Calculated properties

crystal; symmetry; case; theory; remark; ²⁹Si isotropic hyperfine coupling constant [MHz]; ²⁹Si anisotropic hyperfine parameter b (with A∥ = a + 2b) [MHz]
diamond cubic Si; Fd-3m; Ge on Si's site next to interstitial Fe, charge +1, spin 3/2, about Cs symmetry, nucleus: Si with 4 Si at 2.36 to 2.43 Å and 1 Fe at 2.68 Å, 2.68 Å from the atom with the most spin; PBEsol on HSE06 geometries; the isotropic part lacks core polarization; -3.30; -1.07
4H-carborundum; P6_3mc, No. 186; F_C defect, 4H polytype, charge 0, spin 1/2, on the quasi-cubic site of C, about Cs symmetry, nucleus: Si with 4 C at 1.87 to 1.89 Å, 3.33 Å from the atom with the most spin; PBEsol on HSE06 geometries; the isotropic part lacks core polarization; -36.9; -3.38
quartz (silicon(IV) oxide); P3_221, No. 154; nearest-neighbor P_Si–O_i pair, charge 0, spin 1/2, about C2 symmetry, nucleus: Si with 4 O at 1.61 to 1.62 Å, 3.26 Å from the atom with the most spin, mean of 2 alike; HSE06; the isotropic part lacks core polarization; -0.03; -0.37
sinoite (disilicon dinitride oxide); -; nearest-neighbor F_O–H_i pair, charge -1, spin 1/2, about Cs symmetry, nucleus: Si with 1 H at 1.76 Å, 3 N at 1.79 to 1.81 Å, 1 F at 1.90 Å and 1 Si at 2.47 Å, with the most spin, mean of 2 alike; DD-PBE0 on HSE06 geometries; "this charge is never the stable one; the isotropic part lacks core polarization"; -275; -24.1